First-principles data

With DFT (r2SCAN), we obtain for Fe4 Rh3 (space group R-3m) an incompressibility of 201 GPa.
Calculations on Ca1 O6 V2 (space group Pnma) with DFT (r2SCAN) yield a net magnetic moment μ of 0.0 μ_B/atom.
Calculations on the (103) surface of TeF4 (space group P212121) with r2SCAN+rVV10 yield a specific surface energy of 0.3 J/m².
Calculations on the (013) Ir1 Ni1 Si1 surface (space group Pnma) (NM calculation) with DFT (r2SCAN) yield a specific surface energy of 2.0 J/m².
With DFT (r2SCAN), we obtain for As2 Te4 Zr5 (space group C2/m) (remark: the magnetic order is undecided) a maximum magnetic moment on an individual atom of 0.20 Bohr magnetons, a saturation magnetisation μ_0M_s of 0.02 T, a Fermi-level spin polarization magnitude of 13 % and an energy of the lowest non-ferromagnetic order relative to the ferromagnetic state of 4 meV per magnetic atom.
With the study of doping limits (r2SCAN, against HSE06's band edges), we obtain for Cu2 Ge1 S4 Sr1 (space group I-42m) an E<sub>C</sub> − E<sub>F</sub> at the n-type doping limit of 1.39 eV.
With RPBE, we obtain for the (103) As2 Ba1 Pd5 surface (space group Immm) a specific surface energy of 0.6 J/m².
With DFT (r2SCAN), we obtain for Ba4TiRu3O12 (space group R-3m) a formation energy per atom of -2.4 eV/atom.
Calculations on alpha-LaB<sub>3</sub>O<sub>6</sub> with r2SCAN+rVV10 yield a formation energy per atom of -3.0 eV/atom.
With r2SCAN+rVV10, we obtain for the (103) Be1 Hg1 Se2 surface (space group I-42d) a specific surface energy of 0.6 J/m².
Calculations on Ni4 Pt5 (space group C2/m) with r2SCAN+rVV10 yield a maximum magnetic moment on an individual atom of 0.97 Bohr magnetons, a saturation magnetisation μ_0M_s of 0.54 T, a Fermi-level spin polarization magnitude of 69 % and an energy of the lowest non-ferromagnetic order relative to the ferromagnetic state of 55 meV per magnetic atom.
With r2SCAN+U, we obtain for Li4 Mn3 O7 (space group P-1) a cell volume per atom of 9 Å3/atom.
Calculations on P in an interstitial position in Hf1 N2 Zn1 (space group P3m1) with DFT (r2SCAN) yield a binding energy for single-P insertion of -4.40 eV, a ΔV on adding one P atom of 20.0 Å³ and a net cell magnetic moment change ΔM for one added P atom of 1 Bohr magnetons.
Calculations on Ba7SrW8N24 (space group P1) with hybrid DFT (HSE06) yield a calculated E<sub>g</sub> (with SOC) of 2.29 eV, a density of 7.16 g/cm^3 and a formation energy ΔE<sub>cp</sub> relative to the most competing phases of 64 meV/atom.
Calculations on ThMn4Al8 (space group I4/mmm) with DFT (r2SCAN) yield a maximum magnetic moment on an individual atom of 2.93 Bohr magnetons, a saturation magnetisation μ_0M_s of 0.00 T, a Fermi-level spin polarization magnitude of 0.00 % and an energy of the lowest non-ferromagnetic order relative to the ferromagnetic state of -8 meV per magnetic atom.
Calculations on Ba2 O6 Sn1 Zr1 (space group Fm-3m) with hybrid DFT (HSE06) yield a net magnetic moment μ of 0.0 μ_B/atom.
With r2SCAN+rVV10, we obtain for Ca1 Cu1 Sb1 (space group P6<sub>3</sub>/mmc) a density of 5.43 g/cm^3, a formation energy ΔE<sub>cp</sub> relative to the most competing phases of -58 meV/atom, a cohesive energy (E<sub>coh</sub>) of 3.83 eV/atom and a total density of states (TDOS) at E<sub>F</sub> of 0.03 per eV per atom.
Calculations on Ag1 Cd2 In1 Se4 (space group I-42m) with DD-r2SCANH with spin-orbit coupling yield a calculated electronic band gap of 1.4 eV.
With DFT (r2SCAN), we obtain for AgTa2Te4 (space group C2/m) a density of 9.05 g/cm^3, a formation energy ΔE<sub>cp</sub> relative to the most competing phases of 46 meV/atom, a cohesive energy (E<sub>coh</sub>) of 4.30 eV/atom and a total density of states (TDOS) at E<sub>F</sub> of 0.42 per eV per atom.
With DFT (r2SCAN), we obtain for Er1 Pd1 Sb1 (space group F-43m) a formation energy per atom of -1.3 eV/atom.
Calculations on Hf7 O16 Os1 (space group Fm-3m) with r2SCAN0 yield a calculated electronic band gap of 4.5 eV.
With hybrid DFT (HSE06), we obtain for Li2 O3 V1 (space group C2/m) a calculated lowest direct bandgap of 3.07 eV.
With DFT (r2SCAN), we obtain for RbPaO3 (space group Pm-3m) an optical dielectric constant calculated with r2SCAN of 4.25.
Calculations on the (11-20) surface of HfTi3 (space group P6/mmm) with r2SCAN+rVV10 yield a specific surface energy of 2.3 J/m².
With DFT (r2SCAN), we obtain for As1 Sc3 Te3 (space group I4<sub>1</sub>32) (elements: metals) a lowest antisite pair formation energy of 1.01 eV.
With DFT (r2SCAN), we obtain for rhombohedral K2Sn2O3 (space group R-3m) a G-modulus of 24 GPa and a Young's modulus of elasticity of 59 GPa.
Calculations on Ba(C<sub>3</sub>H<sub>2</sub>O<sub>3</sub>N<sub>3</sub>)<sub>2</sub>·2H<sub>2</sub>O (space group P-1) with r2SCAN+rVV10 yield an ε<sub>STH</sub> − ε<sub>VBM</sub> of 2.05 eV and a self-trapping energy E<sub>ST</sub> of a hole of 0.906 eV.
Calculations on Ag1 As1 In2 Se2 (space group I-4m2) with r2SCAN+rVV10 yield a cell volume per atom of 28 Å3/atom.
With RPBE, we obtain for the (31-1) C2 Hf1 Nb1 surface (space group C2/m) (remark: on (31−1), C next to C and Hf, O to Nb) a RPBE dissociative adsorption energy of CO (adjacent fragments) of 1.06 eV.
With r2SCAN+rVV10, we obtain for the (010) surface of Sc2NiIn2Sn4 (space group Cmmm) (no spin) a specific surface energy of 0.9 J/m².
With r2SCAN+rVV10, we obtain for B1 Ba1 Bi1 S4 (space group C2/m) a net magnetic moment μ of 0.0 μ_B/atom.
With DFT (r2SCAN), we obtain for Co3 Fe1 Zr2 (space group R-3m) a calculated electronic band gap of 0.0 eV.